Computed values

With r²SCAN, we obtain for LaRh3Al2 in P6/mmm (on the lattice of LaAg3Al2) a direction-averaged Drude plasma frequency of 5.041 eV, a ħω_p,ab of 3.385 eV, a c-axis Drude plasma frequency of 7.303 eV, an orientationally averaged ρλ figure of merit of 10.91 10⁻¹⁶ Ω m², an ab-plane ρ × λ of 20.18 10⁻¹⁶ Ω m² and a ρλ product along [001] of 5.686 10⁻¹⁶ Ω m².
Calculations on RuWTa2 in Fm-3m with r²SCAN yield a direction-averaged Drude plasma frequency of 3.829 eV and an orientationally averaged ρλ figure of merit of 23.27 10⁻¹⁶ Ω m².
Calculations on PtSrBa in I4mm (keeping the BaSrCu lattice) with GGA-PBEsol (remark: doubtful: two programs disagree under PBEsol) yield a direction-averaged Drude plasma frequency of 2.303 eV, a ħω_p,ab of 2.270 eV, an orientationally averaged ρλ figure of merit of 34.20 10⁻¹⁶ Ω m², an ab-plane ρ × λ of 33.42 10⁻¹⁶ Ω m² and a ρλ product along [001] of 35.88 10⁻¹⁶ Ω m².
With r²SCAN, we obtain for GaBNSb in P3m1 (remark: doubtful) a direction-averaged Drude plasma frequency of 2.704 eV, a c-axis Drude plasma frequency of 1.966 eV and a ρλ product along [001] of 78.94 10⁻¹⁶ Ω m².
With GGA-PBEsol, we obtain for In3NAsSb in P3m1 (+1% uniaxial deformation along [1-100], cell otherwise fixed) (remark: doubtful) a direction-averaged Drude plasma frequency of 2.057 eV.
Calculations on ZnRuSr in P-6m2 with GGA-PBEsol (remark: doubtful) yield a direction-averaged Drude plasma frequency of 3.959 eV and a ħω_p,ab of 3.922 eV.
With GGA-PBEsol, we obtain for strontium disilicide (SrSi2) in P6_3mc (keeping the BaSi2 lattice) (remark: doubtful: two programs disagree under PBEsol) a direction-averaged Drude plasma frequency of 2.081 eV and a ħω_p,ab of 2.032 eV.
Calculations on Hf3CO2 in I4/mmm with GGA-PBEsol (remark: doubtful: two programs disagree under PBEsol) yield a direction-averaged Drude plasma frequency of 7.138 eV, a c-axis Drude plasma frequency of 5.440 eV, an orientationally averaged ρλ figure of merit of 7.737 10⁻¹⁶ Ω m², an ab-plane ρ × λ of 6.731 10⁻¹⁶ Ω m² and a ρλ product along [001] of 11.04 10⁻¹⁶ Ω m².
Calculations on In3Ga in Pm-3m with r2SCAN+D3(BJ)-ATM yield a direction-averaged Drude plasma frequency of 10.41 eV and an orientationally averaged ρλ figure of merit of 7.262 10⁻¹⁶ Ω m².
With r²SCAN, we obtain for ZnRh2Cu in I-4m2 (keeping the IrRh2Zn lattice) (remark: doubtful) a direction-averaged Drude plasma frequency of 3.527 eV and a ħω_p,ab of 3.803 eV.
Calculations on AlZnTa2 in I4/mmm with GGA-PBEsol yield a direction-averaged Drude plasma frequency of 5.534 eV, a ħω_p,ab of 6.051 eV, a c-axis Drude plasma frequency of 4.317 eV, an orientationally averaged ρλ figure of merit of 10.63 10⁻¹⁶ Ω m², an ab-plane ρ × λ of 9.396 10⁻¹⁶ Ω m² and a ρλ product along [001] of 14.41 10⁻¹⁶ Ω m².
Calculations on AgAl5 in C2/m with GGA-PBEsol (remark: doubtful) yield a direction-averaged Drude plasma frequency of 9.134 eV and an orientationally averaged ρλ figure of merit of 7.076 10⁻¹⁶ Ω m².
Calculations on TaTi2Ge3 in Pmmm with r²SCAN (remark: doubtful) yield a direction-averaged Drude plasma frequency of 5.533 eV.
Calculations on MoAl2 in Cmcm with GGA-PBEsol (remark: doubtful) yield a direction-averaged Drude plasma frequency of 1.953 eV and an orientationally averaged ρλ figure of merit of 34.68 10⁻¹⁶ Ω m².
With r²SCAN, we obtain for AlSr5 in R32 a direction-averaged Drude plasma frequency of 1.902 eV, a ħω_p,ab of 1.831 eV, a c-axis Drude plasma frequency of 2.037 eV, an orientationally averaged ρλ figure of merit of 30.20 10⁻¹⁶ Ω m², an ab-plane ρ × λ of 34.40 10⁻¹⁶ Ω m² and a ρλ product along [001] of 24.27 10⁻¹⁶ Ω m².
Calculations on HfPdTe4 in P-3m1 with GGA-PBEsol (remark: doubtful) yield a direction-averaged Drude plasma frequency of 2.813 eV, a ħω_p,ab of 3.093 eV and a c-axis Drude plasma frequency of 2.149 eV.
Calculations on CuCa4 in Pm-3m with GGA-PBEsol yield a direction-averaged Drude plasma frequency of 3.342 eV, an orientationally averaged ρλ figure of merit of 20.64 10⁻¹⁶ Ω m², a ν (Hill average) of 0.266, a polycrystalline longitudinal elastic wave velocity vl of 4.430 km/s, a polycrystalline transverse sound velocity of 2.500 km/s and a Debye characteristic temperature from elastic data of 252.1 K.
With GGA-PBEsol, we obtain for ScLaNi4 in F-43m a direction-averaged Drude plasma frequency of 2.634 eV, an orientationally averaged ρλ figure of merit of 23.67 10⁻¹⁶ Ω m², a ν (Hill average) of 0.338, a polycrystalline longitudinal elastic wave velocity vl of 4.958 km/s, a polycrystalline transverse sound velocity of 2.452 km/s and a Debye characteristic temperature from elastic data of 335.9 K.
With GGA-PBEsol, we obtain for Pt4LaBa in F-43m a direction-averaged Drude plasma frequency of 4.198 eV, an orientationally averaged ρλ figure of merit of 11.85 10⁻¹⁶ Ω m², a ν (Hill average) of 0.333, a polycrystalline longitudinal elastic wave velocity vl of 3.844 km/s, a polycrystalline transverse sound velocity of 1.926 km/s and a Debye characteristic temperature from elastic data of 237.4 K.
Calculations on barium digermanide (BaGe2) in I4_1/amd (keeping the BaSi2 lattice) with GGA-PBEsol (remark: doubtful) yield a direction-averaged Drude plasma frequency of 2.879 eV, a ħω_p,ab of 3.087 eV and a c-axis Drude plasma frequency of 2.408 eV.
Calculations on Cu3Rh in I4/mmm with r²SCAN (remark: doubtful) yield a direction-averaged Drude plasma frequency of 2.186 eV, a ħω_p,ab of 2.291 eV and a c-axis Drude plasma frequency of 1.958 eV.